r2SCAN+rVV10 gives LiMg₄Cd₂AlTe₈ (No. 119) a volumetric mass density of 4.38 g cm⁻³, a signed distance to the hull of all other phases (positive above) of 31 meV/atom and a cohesive energy E_c of 3.03 eV/atom.

DFT-r2SCAN predicts that Zr₈AgAl₂Pb₄N₄ (No. 6) has a volumetric mass density of 8.04 g cm⁻³, a signed distance to the hull of all other phases (positive above) of 101 meV/atom, a cohesive energy E_c of 5.45 eV/atom and a DOS at the Fermi level of 0.30 per eV per atom.

DFT-r2SCAN gives orthorhombic GeS (Pnma) a volumetric mass density of 3.96 g cm⁻³ and a cohesive energy E_c of 3.59 eV/atom. Experimentally, it has a density of 4.24 g/cm³ (orthorhombic) and a cohesive energy of 715 kJ/mol (heats of formation).

DFT-r2SCAN gives NH₄In₄I₅ (No. 81) a volumetric mass density of 4.71 g cm⁻³, a signed distance to the hull of all other phases (positive above) of 35 meV/atom and a cohesive energy E_c of 2.63 eV/atom.

r2SCAN+rVV10 predicts that Na₃Ti₈B₁₈ (No. 187) has a volumetric mass density of 3.70 g cm⁻³, a cohesive energy E_c of 6.29 eV/atom and a DOS at the Fermi level of 0.16 per eV per atom.

DFT-r2SCAN gives CsTi₂₄O₆N₂₁ (No. 8) a volumetric mass density of 4.92 g cm⁻³, a signed distance to the hull of all other phases (positive above) of 5 meV/atom, a cohesive energy E_c of 6.60 eV/atom and a DOS at the Fermi level of 0.36 per eV per atom.

DFT-r2SCAN predicts that CsSc₆Te₈ (No. 51) has a volumetric mass density of 4.87 g cm⁻³, a signed distance to the hull of all other phases (positive above) of 52 meV/atom, a cohesive energy E_c of 4.26 eV/atom and a DOS at the Fermi level of 0.47 per eV per atom.

DFT-r2SCAN predicts that In₁₄WN₁₆ (No. 31) has a volumetric mass density of 6.82 g cm⁻³, a signed distance to the hull of all other phases (positive above) of 30 meV/atom and a cohesive energy E_c of 3.92 eV/atom.

LAK gives tetragonal TlInSe2 (I4/mcm) a volumetric mass density of 6.34 g cm⁻³. When TlInSe2 (I4/mcm) is measured, the density is 7.18 g/cm³ (tetragonal, single crystal, 293 K).

DFT-r2SCAN predicts that Na₂W₂O₇ (No. 64) has a volumetric mass density of 5.55 g cm⁻³, a signed distance to the hull of all other phases (positive above) of -1 meV/atom and a cohesive energy E_c of 5.78 eV/atom.

r2SCAN+U+rVV10 gives NaNi₂CoO₄ (No. 65) a volumetric mass density of 6.03 g cm⁻³ and a signed distance to the hull of all other phases (positive above) of 4 meV/atom.

r2SCAN+rVV10 predicts that LuAg₃Sb₂S₆ (No. 148) has a volumetric mass density of 5.03 g cm⁻³, a signed distance to the hull of all other phases (positive above) of 72 meV/atom and a cohesive energy E_c of 3.79 eV/atom.